{"formula": "lithium calcium yttrium bromide LiCaYBr6", "sg": "No. 163", "case": "Zr substitutional on Y, in the growth that favours it most", "xc": "r²SCAN+rVV10 with HSE06 band edges", "formation energy with Fermi level at valence band top (charge +1) [eV]": -2.45, "formation energy with Fermi level at valence band top (charge 0) [eV]": 0.58, "formation energy with Fermi level at valence band top (charge -1) [eV]": 4.94}
{"formula": "BaZn(CO3)F2", "sg": "P63/m", "case": "F on O's site, in the growth that favours it most", "xc": "r²SCAN with HSE06 band edges", "remark": "further charges may be stable", "formation energy with Fermi level at valence band top (charge +1) [eV]": -1.57, "formation energy with Fermi level at valence band top (charge 0) [eV]": 2.97, "formation energy with Fermi level at valence band top (charge -1) [eV]": 6.65}
{"formula": "Sr2Bi2O2S3", "sg": "No. 12", "case": "Eu substitutional on Bi, in the growth that favours it most", "xc": "r²SCAN with HSE06 band edges", "formation energy with Fermi level at valence band top (charge 0) [eV]": 0.60, "formation energy with Fermi level at valence band top (charge -1) [eV]": 1.70, "formation energy with Fermi level at valence band top (charge -2) [eV]": 3.69}
{"formula": "gallium titanium oxide Ga4TiO8", "sg": "No. 12", "case": "Ga vacancy defect, site 4i at 0.46 0 0.29, in the growth that favours it most", "xc": "r²SCAN with HSE06 band edges", "formation energy with Fermi level at valence band top (charge +3) [eV]": 1.85, "formation energy with Fermi level at valence band top (charge +2) [eV]": 2.65, "formation energy with Fermi level at valence band top (charge -2) [eV]": 7.94, "formation energy with Fermi level at valence band top (charge -3) [eV]": 9.46}
{"formula": "BaMg2Bi2 intermetallic", "sg": "No. 164", "case": "Ba self-interstitial, in the growth that favours it most", "xc": "r²SCAN+rVV10 with HSE06 band edges", "remark": "further charges may be stable", "formation energy with Fermi level at valence band top (charge +2) [eV]": 0.52, "formation energy with Fermi level at valence band top (charge +1) [eV]": 1.62, "formation energy with Fermi level at valence band top (charge 0) [eV]": 2.74}
{"formula": "CdInAsS", "sg": "R3m", "case": "interstitial H, in the growth that favours it most", "xc": "r²SCAN+rVV10 with HSE06 band edges", "formation energy with Fermi level at valence band top (charge +1) [eV]": 0.88, "formation energy with Fermi level at valence band top (charge 0) [eV]": 1.79, "formation energy with Fermi level at valence band top (charge -1) [eV]": 2.93}
{"formula": "1T-hafnium diselenide", "sg": "No. 164", "case": "Ta substitutional on Hf, in the growth that favours it most", "xc": "r²SCAN+rVV10 with HSE06 band edges", "formation energy with Fermi level at valence band top (charge +1) [eV]": -0.20, "formation energy with Fermi level at valence band top (charge 0) [eV]": 0.58, "formation energy with Fermi level at valence band top (charge -1) [eV]": 1.64}
{"formula": "rock-salt lead sulfide", "case": "interstitial H, in the growth that favours it most", "xc": "r²SCAN+rVV10 with HSE06 band edges", "formation energy with Fermi level at valence band top (charge +1) [eV]": 1.17, "formation energy with Fermi level at valence band top (charge -1) [eV]": 2.55}